Simulation summary

Formula & Space group & Case & Method & Remark & Result & lab value \\
\hline
hexagonal Ru$_{7}$B$_{3}$ & P6$_{3}$mc & - & r²SCAN & - & surface energy of the lowest termination of the easiest face at the B-rich limit 2.66 J/m²; work function of the lowest termination of the easiest face at the B-rich limit 4.74 eV & - \\
tetragonal Ho$_{8}$Cr$_{7}$TaO$_{32}$ & I-42m & - & r²SCAN+U & 4f moments left out & net moment 0.15 μB per atom & - \\
ScNbSi & P4/nmm & - & r²SCAN & - & volume 18.6 Å³ per atom & - \\
monoclinic BaSr$_{11}$V$_{24}$O$_{72}$ & Pm & - & r²SCAN & - & density 4.25 g/cm³; energy above competing phases 4 meV/atom; cohesive energy 5.95 eV/atom & - \\
1T-PtS2 & P-3m1 & neutral S vacancy & r²SCANh & - & change of the net moment by a vacancy 0.00 μB & - \\
half-Heusler TiPtSn & - & - & r²SCANh & - & computed least direct gap 2.23 eV; computed band gap with spin-orbit coupling 1.38 eV; density 10.23 g/cm³; energy above competing phases -286 meV/atom & - \\
scheelite-type SrZnF$_{4}$ & - & - & r²SCAN+rVV10 & - & energy of formation -3.43 eV per atom & - \\
cubic In$_{2}$Ge$_{2}$O$_{7}$ & Fd-3m & - & r²SCANh & - & computed least direct gap 3.07 eV; density 7.08 g/cm³; energy above competing phases -6 meV/atom & In2Ge2O7 (C2/m): band gap = 4.43 eV \\
AgAlGeSe4 & I-4 & - & r²SCAN & - & energy of formation -0.56 eV per atom & - \\
antiperovskite MgCo$_{3}$C & - & - & r²SCAN & - & bulk modulus 182 GPa & - \\
monoclinic Mg$_{4}$ZnO$_{5}$ & C2/m & - & r²SCAN & - & shear modulus 119 GPa; Young's modulus 291 GPa & - \\
rhombohedral Sr$_{3}$Al$_{2}$O$_{6}$ & R3 & - & r²SCAN & - & density 4.05 g/cm³; energy above competing phases 22 meV/atom; cohesive energy 5.88 eV/atom & - \\
LiSbO3 & R3c & (11-20) surface & r²SCAN+rVV10 & - & ionization potential 7.59 eV & - \\
orthorhombic GdCu$_{5}$Al$_{7}$ & Imm2 & - & r²SCAN & - & volume 14.7 Å³ per atom & - \\
Li2CdSnSe4 & Pna21 & - & r²SCAN+rVV10 & - & shear modulus 13 GPa; Young's modulus 35 GPa & - \\
triclinic Ca$_{12}$Ti$_{11}$Ge(BO$_{3}$)$_{24}$ & P-1 & - & r²SCAN & - & energy of formation -3.01 eV per atom & - \\
Ce1 Fe9 Si4 & #140 & (110) surface & RPBE & - & adsorption energy of H by RPBE -0.79 eV; adsorption energy of OH by RPBE -1.31 eV; adsorption energy of H less that of OH by RPBE 0.52 eV & - \\
(11-20)-oriented hexagonal Tl$_{3}$BO$_{3}$ surface & P6$_{3}$/m & - & r²SCAN & - & surface energy 0.22 J/m² & - \\
Sc3Pd4In & Im-3m & - & r²SCAN & - & energy of formation -0.83 eV per atom & - \\
åkermanite-type Ba$_{2}$MnGe$_{2}$O$_{7}$ & - & face: (0 0 1) & r²SCAN, with faces that PET-OMat relaxed and DFT didn't & - & formation energy of a 5 nm particle, from slabs that a learned potential alone relaxed -2.326 eV per atom & - \\
Ta6Nb5Rh & Immm & - & r²SCAN & - & density 13.03 g/cm³; energy above competing phases 19 meV/atom; cohesive energy 7.23 eV/atom; states at Fermi level 0.93 per eV per atom & - \\
(1 0 0)-oriented orthorhombic DyAlO$_{3}$ surface & - & - & band alignment in G0W0 (on r²SCAN's bands) & about 0.4 eV more on a face of like energy; 4f levels left out & barrier for electrons from rutile TiO2 by G0W0 at the most stable face 4.66 eV & - \\
tetragonal YZn$_{12}$ & I4/mmm & - & r²SCAN & - & density 7.37 g/cm³; energy above competing phases 0 meV/atom; cohesive energy 1.88 eV/atom; states at Fermi level 0.18 per eV per atom & - \\
(1 1 1)-oriented orthorhombic LaRu$_{2}$B$_{2}$ surface & Fddd & - & RPBE & - & adsorption energy of O by RPBE -1.54 eV & - \\
Au1 N1 Zr3 & #63 & - & r²SCAN & - & density 9.16 g/cm³; energy above competing phases -71 meV/atom; cohesive energy 6.19 eV/atom; states at Fermi level 0.63 per eV per atom & - \\
orthorhombic GdBiSe$_{3}$ & Pnma & - & r²SCAN & - & energy of formation -1.24 eV per atom & - \\
tetragonal AgAl$_{3}$As$_{2}$Te$_{2}$ & P-4m2 & face: (1 1 4) & a search for surface states (r²SCAN) & - & computed part of the gap that surface states fill 0.34 eV; computed reach of filled surface states into the gap 0.00 eV; computed reach of empty surface states into the gap 0.34 eV & - \\
(21-31)-oriented hexagonal CeRh$_{3}$B$_{2}$ surface & P6/mmm & - & r²SCAN & - & work function 3.75 eV & - \\
monoclinic AgCuSe$_{2}$ & P2$_{1}$/c & - & r²SCAN & - & density 6.72 g/cm³; energy above competing phases 78 meV/atom; cohesive energy 3.04 eV/atom & - \\
(0 1 -1)-oriented triclinic Ba$_{7}$PdW$_{8}$O$_{32}$ surface & P1 & - & r²SCAN & - & surface energy 0.47 J/m² & - \\
(1 0 0)-oriented orthorhombic AgPSe surface & Pnma & - & the study of adsorption in HSE06+D4 (starting from r²SCAN's structures) & - & adsorption energy of H by HSE06+D4 0.66 eV & - \\
Er1 Ge1 Ni4 & #65 & - & r²SCAN & - & energy of formation -0.51 eV per atom & - \\